DFT results

intermediate in the aqueous cleavage of the Si-O bond of Si(NH2)(OH)2-OSiH3 (a cluster model of silicon oxynitride) by water (helped by NH3), 3 further explicit waters, etchant at 1 mol/L, associative path; at this point: adduct
functional: ωB97M-V/SMD//B3LYP-D4
WBI(Si–O_leaving): 0.54
IAO atomic charge at the Si centre: 1.82 e
IAO charge q(O) of the leaving atom: -1.01 e